We ran r2SCAN on Si on the Al site adjacent to Si on the Al site (Si_Al–Si_Al) in alpha-Al2O3 (charge-state-specific ground-state geometry) (remark: the pair may not be bound; not checked against measurements) and found that its lowest principal elastic dipole moment at charge +2 and E_F = E_v (positive sign: defect expands the lattice) is -12.7 eV, its middle eigenvalue of the elastic dipole tensor, charge state +2, E_F at the valence band maximum (positive for lattice expansion) is -12.5 eV and its highest principal component of the elastic dipole tensor, P_max (charge state +2, Fermi level at the valence band maximum, positive for expansion of the host) is 5.0 eV.
When the band of the symmetric C-H stretch of CH3 bonded to C (2 modes per cell) at the reacting site after the step O-SiMe3* + AlMe2(OiPr) → O-AlMe(OiPr)* + SiMe4 (earlier: SiMe3(NMe2) binds at O-H and loses NMe2 as HNMe2) on SiO2(101) (α-cristobalite, 4.9 single silanols/nm²) (1.6 nm² surface cell) is calculated with r2SCAN+rVV10 (remark: such values missed their lab check in r2SCAN+rVV10; the product may have lower forms), the harmonic wave number of the lowest-energy mode in the band is 3012 cm-1 and the position of the band's highest-lying mode in the harmonic approximation is 3017 cm-1.
When perovskite BaTiO3 with 2 Bi for Ba and 2 Sc for Ti in 8 formula units (one quasi-random cell, stress-free, space group Cm) is calculated with r2SCAN+rVV10 (remark: not checked against measurements), the average bond length at the Bi sites is 2.297 Å, the shortest nearest-neighbour bond length at Bi sites is 2.236 Å, the effective coordination number (ECoN) of Bi is 4.4, the maximum Bi displacement from the ideal position is 0.77 Å, the average bond length at the Ba sites is 2.858 Å and the shortest nearest-neighbour bond length at Ba sites is 2.783 Å.
When aqueous [Ru(C2H8N2)2(OH)(H2O)]²⁺ (octahedral, doublet, ligand bound by 4 amine N; ligand, in any protonation state: ethylenediamine) is calculated with ωB97M-V/SMD//B3LYP-D4 with no outer waters, the HOMO eigenvalue is -9.170 eV, the ε_LUMO (orbital may be diffuse) is -0.294 eV, the continuum solvation free energy ΔG_solv is -827.4 kJ/mol and the electric dipole moment with respect to the center of mass is 8.23 D.
When the reaction Zn-O + H2 → Zn-H + H-O of one molecule with one Zn-O bond in InGaZnO4 with an amorphous structure (at one 1.99 Å bond picked for a low product, with the attacked Zn bonded to 4 O, and the leaving O to 1 Ga, 1 Zn and 1 In at angles of 100° and 116° to the bond, in the product) is calculated with r2SCAN+rVV10 (remark: a learned potential made the glass; other bonds change too; reducing the cations instead may be far more favourable), the Zn···O separation of the attacked centre and the leaving atom is 3.01 Å, the Zn···H separation of the attacked centre and the guest molecule's attacking atom is 1.68 Å, the distance between the molecule's attacking and transferred hydrogen atoms is 1.53 Å and the distance d(O–H) between the leaving and transferred atoms is 0.98 Å.
We ran r2SCAN+rVV10//rev-vdW-DF2 on the reaction SiClI2* → SiClI* + I* on Si-terminated Mo5Si3(110) (remark: not checked against measurements) and found that its ΔE_rxn (species adsorbed separately) is -1.19 eV.
We ran rev-vdW-DF2 on r2SCAN+rVV10 geometries on the reaction Ga-O + NH3 → Ga-NH2 + H-O of one molecule with one Ga-O bond in Ga2O3 with an amorphous structure (one scissile bond of 1.78 Å selected for a low-lying transition state, with 4 O around the target Ga and 2 Ga around the leaving O, whose other bond is at 140° to it) (remark: the same calculation in r2SCAN+rVV10 missed its lab check on reaction energies; a learned potential made the glass; other bonds change too; the search is unsure in glasses with a metal; the attacked bond doesn't fully break) and found that its energy of the product minus that of the free molecule plus the empty glass is -0.39 eV.
We ran RPBE//r2SCAN+rVV10 on the reaction WF6 → WF5* + F* (dissociative adsorption) on clean molybdenum (110) surface (1.12 nm² supercell) (remark: r2SCAN+rVV10 missed its lab check on barriers; a barrierless path may exist; a higher saddle may lie on the way; other bonds change too; the saddle covers only a later part of the step; the saddle covers only part of the step) and found that its reverse activation energy is 1.19 eV.
When the gas-phase proton-transfer reaction BCl2OCH3 + CH3OH → BCl(OCH3)2 + HCl is calculated with ωB97X-D3(BJ), the B-O distance (new bond, first product) is 1.35 Å, the Mayer bond order of the first product's new boron–oxygen bond is 1.40, the first product's Hirshfeld charge on boron is 0.26 e, the interatomic distance R(H-Cl) of the newly created bond in the second product is 1.28 Å and the BO_Mayer(H–Cl) of the new bond in product 2 is 0.99.
When the aqueous cleavage of the Si-Si bond of Si(SiH3)(OH)2-SiH3 (a cluster model of silicon) by F⁻ (2 further explicit waters, etchant at 1 mol/L, associative path) is calculated with ωB97M-V/C-PCM//B3LYP-D4 (remark: this method missed its lab check; the change with temperature is unreliable), the log10 of the per-bond transition state theory rate in s⁻¹ at 80 °C in 1 M etchant is 7.7.
When Co at an interstitial site (Co_i) in 3C-SiC (defects of charge -1 at 1 × 10²⁰ cm⁻³, no scattering by free electrons or holes) is calculated with r2SCAN + T-matrix and Boltzmann transport (remark: this method missed its lab check on dopants that give free carriers; the defect's scattering is probably a little low), the mean inverse phonon lifetime at 2 THz from defect-induced force-constant changes alone is 0.071 ns⁻¹, the mean inverse phonon lifetime at 3 THz from defect-induced force-constant changes alone is 0.40 ns⁻¹, the mean inverse phonon lifetime at 4 THz from defect-induced force-constant changes alone is 1.4 ns⁻¹, the mean inverse phonon lifetime at 6 THz from defect-induced force-constant changes alone is 8.2 ns⁻¹, the mean inverse phonon lifetime at 8 THz from defect-induced force-constant changes alone is 38 ns⁻¹ and the mean inverse phonon lifetime at 12 THz from defect-induced force-constant changes alone is 46 ns⁻¹.
When an O atom (bonded to 4 Zn; 3.06 Å from the defect) at an O vacancy holding two H (charge +2; as one H on metal and a hydroxyl; the missing O was bonded to 1 Ga and 3 Zn; nearest metals Zn at 1.9 Å, Zn at 2.0 Å, Zn at 2.3 Å, Ga at 3.1 Å and Zn at 3.4 Å) in amorphous 2:1:3 indium-gallium-zinc oxide is calculated with r2SCAN (remark: not checked against measurements; a learned potential made the glass; without the cell's charged background, about 0.2 eV higher per unit of positive charge; with the core hole its sign may differ), the initial-state ΔBE(O 1s) vs. the O mean in the defect-free film is -0.10 eV and the O 1s BE shift (initial state only, same atom, defective minus pristine) is 0.11 eV.